Simulation summary

r2SCAN predicts that Mg3Rh2IrIn3 in P-62m, No. 189 has an interband contribution to ε2 at 3 eV of 12 and an interband contribution to ε2 at 5 eV of 8.3. r2SCAN gives SrPt8P2 in C2/m, No. 12 an interband contribution to ε2 at 0.5 eV of 78, an interband contribution to ε2 at 0.75 eV of 50, an interband contribution to ε2 at 1 eV of 40, an interband contribution to ε2 at 1.25 eV of 34, an interband contribution to ε2 at 1.5 eV of 29 and an interband contribution to ε2 at 2 eV of 19. r2SCAN predicts that Ta4AlC2S in P-6m2, No. 187 has an interband contribution to ε2 at 0.5 eV of 77, an interband contribution to ε2 at 0.75 eV of 53, an interband contribution to ε2 at 1 eV of 47, an interband contribution to ε2 at 1.25 eV of 34, an interband contribution to ε2 at 1.5 eV of 26 and an interband contribution to ε2 at 2 eV of 19. r2SCAN gives Nd2Co2SiC in Immm an interband contribution to ε2 at 0.5 eV of 63, an interband contribution to ε2 at 0.75 eV of 48, an interband contribution to ε2 at 1 eV of 29, an interband contribution to ε2 at 1.25 eV of 25, an interband contribution to ε2 at 1.5 eV of 21 and an interband contribution to ε2 at 2 eV of 17. r2SCAN predicts that CaLaMgAg in P4mm has an interband contribution to ε2 at 0.5 eV of 92, an interband contribution to ε2 at 0.75 eV of 52, an interband contribution to ε2 at 1 eV of 37, an interband contribution to ε2 at 1.25 eV of 22, an interband contribution to ε2 at 1.5 eV of 15 and an interband contribution to ε2 at 2 eV of 11. r2SCAN gives Ca3Au2Ge in Cmmm, No. 65 an interband contribution to ε2 at 0.5 eV of 77, an interband contribution to ε2 at 0.75 eV of 39, an interband contribution to ε2 at 1 eV of 25, an interband contribution to ε2 at 1.25 eV of 19, an interband contribution to ε2 at 1.5 eV of 14 and an interband contribution to ε2 at 2 eV of 9.2. r2SCAN gives Ca2MgCu3Sn4 in P-4m2, No. 115 an interband contribution to ε2 at 3 eV of 16 and an interband contribution to ε2 at 5 eV of 5.8. r2SCAN gives Ba2Pt6GaSn in C2/m, No. 12 an interband contribution to ε2 at 3 eV of 12 and an interband contribution to ε2 at 5 eV of 4.9. r2SCAN predicts that Mg2Ag5Al3 in C2/m has an interband contribution to ε2 at 0.5 eV of 62, an interband contribution to ε2 at 0.75 eV of 56, an interband contribution to ε2 at 1 eV of 38, an interband contribution to ε2 at 1.25 eV of 30, an interband contribution to ε2 at 1.5 eV of 29 and an interband contribution to ε2 at 2 eV of 24. r2SCAN predicts that Cu2InSn in Pmm2 has an interband contribution to ε2 at 0.5 eV of 92, an interband contribution to ε2 at 0.75 eV of 74, an interband contribution to ε2 at 1 eV of 61, an interband contribution to ε2 at 1.25 eV of 45, an interband contribution to ε2 at 1.5 eV of 26 and an interband contribution to ε2 at 2 eV of 20. r2SCAN gives MgZnAl in Pnma, No. 62 an interband contribution to ε2 at 3 eV of 13 and an interband contribution to ε2 at 5 eV of 2.3. r2SCAN predicts that Ag2Au4Al in Cmmm, No. 65 has an interband contribution to ε2 at 0.5 eV of 84, an interband contribution to ε2 at 0.75 eV of 53, an interband contribution to ε2 at 1 eV of 45, an interband contribution to ε2 at 1.25 eV of 34, an interband contribution to ε2 at 1.5 eV of 21 and an interband contribution to ε2 at 2 eV of 12. r2SCAN predicts that Ca2NiRhGa in Imm2 has an interband contribution to ε2 at 3 eV of 9.6 and an interband contribution to ε2 at 5 eV of 4.0. r2SCAN predicts that HfNiCuZn in F-43m, No. 216 has an interband contribution to ε2 at 3 eV of 8.7 and an interband contribution to ε2 at 5 eV of 14. r2SCAN predicts that Er2CuGe6 in Amm2 has an interband contribution to ε2 at 0.5 eV of 81, an interband contribution to ε2 at 0.75 eV of 76, an interband contribution to ε2 at 1 eV of 53, an interband contribution to ε2 at 1.25 eV of 35, an interband contribution to ε2 at 1.5 eV of 31 and an interband contribution to ε2 at 2 eV of 24. r2SCAN predicts that SrRuSi in P4/nmm has an interband contribution to ε2 at 3 eV of 7.4 and an interband contribution to ε2 at 5 eV of 4.7. r2SCAN gives Sc2MnNi9 in P4/mmm an interband contribution to ε2 at 3 eV of 19 and an interband contribution to ε2 at 5 eV of 8.9. r2SCAN gives La2PdIn in P4/mmm, No. 123 an interband contribution to ε2 at 0.5 eV of 44, an interband contribution to ε2 at 0.75 eV of 40, an interband contribution to ε2 at 1 eV of 31, an interband contribution to ε2 at 1.25 eV of 31, an interband contribution to ε2 at 1.5 eV of 24 and an interband contribution to ε2 at 2 eV of 20. r2SCAN gives LuRhPo in F-43m, No. 216 an interband contribution to ε2 at 0.5 eV of 12, an interband contribution to ε2 at 0.75 eV of 8.7, an interband contribution to ε2 at 1 eV of 7.8, an interband contribution to ε2 at 1.25 eV of 9.6, an interband contribution to ε2 at 1.5 eV of 9.7 and an interband contribution to ε2 at 2 eV of 12. r2SCAN predicts that BaSrCuGe2Si in Fmmm has an interband contribution to ε2 at 3 eV of 11 and an interband contribution to ε2 at 5 eV of 7.3. r2SCAN predicts that La2SiBC in P21/m has an interband contribution to ε2 at 3 eV of 9.3 and an interband contribution to ε2 at 5 eV of 8.9. r2SCAN gives Ba2Au6Si3 in P-62m, No. 189 an interband contribution to ε2 at 0.5 eV of 34, an interband contribution to ε2 at 0.75 eV of 42, an interband contribution to ε2 at 1 eV of 30, an interband contribution to ε2 at 1.25 eV of 25, an interband contribution to ε2 at 1.5 eV of 20 and an interband contribution to ε2 at 2 eV of 14. r2SCAN predicts that Sr2Pd4SnSi3 in P-4m2 has an interband contribution to ε2 at 0.5 eV of 45, an interband contribution to ε2 at 0.75 eV of 49, an interband contribution to ε2 at 1 eV of 41, an interband contribution to ε2 at 1.25 eV of 27, an interband contribution to ε2 at 1.5 eV of 23 and an interband contribution to ε2 at 2 eV of 11. r2SCAN gives Hf2PdAl2 in P4/mbm, No. 127 an interband contribution to ε2 at 0.5 eV of 38, an interband contribution to ε2 at 0.75 eV of 25, an interband contribution to ε2 at 1 eV of 23, an interband contribution to ε2 at 1.25 eV of 22, an interband contribution to ε2 at 1.5 eV of 26 and an interband contribution to ε2 at 2 eV of 24. r2SCAN gives HoRhIn5 in P4/mmm an interband contribution to ε2 at 0.5 eV of 33, an interband contribution to ε2 at 0.75 eV of 32, an interband contribution to ε2 at 1 eV of 30, an interband contribution to ε2 at 1.25 eV of 25, an interband contribution to ε2 at 1.5 eV of 26 and an interband contribution to ε2 at 2 eV of 25. r2SCAN gives La3Ni2Ge4 in C2/m an interband contribution to ε2 at 3 eV of 12 and an interband contribution to ε2 at 5 eV of 9.9. r2SCAN gives La2PdAu3Ge4 in P4mm, No. 99 an interband contribution to ε2 at 3 eV of 12 and an interband contribution to ε2 at 5 eV of 7.2. r2SCAN predicts that Ca2Zn2In3 in Cmcm, No. 63 has an interband contribution to ε2 at 3 eV of 10 and an interband contribution to ε2 at 5 eV of 4.9. r2SCAN gives iron trihydride in Pm-3m, No. 221 an interband contribution to ε2 at 0.5 eV of 17, an interband contribution to ε2 at 0.75 eV of 21, an interband contribution to ε2 at 1 eV of 29, an interband contribution to ε2 at 1.25 eV of 25, an interband contribution to ε2 at 1.5 eV of 17 and an interband contribution to ε2 at 2 eV of 10. r2SCAN predicts that V2InC in R-3m, No. 166 has an interband contribution to ε2 at 3 eV of 15 and an interband contribution to ε2 at 5 eV of 11. r2SCAN gives CaMg2Al9 in R-3m, No. 166 an interband contribution to ε2 at 3 eV of 11 and an interband contribution to ε2 at 5 eV of 2.5. r2SCAN gives HfPd3Ga2 in P-3m1, No. 164 an interband contribution to ε2 at 3 eV of 11 and an interband contribution to ε2 at 5 eV of 8.8.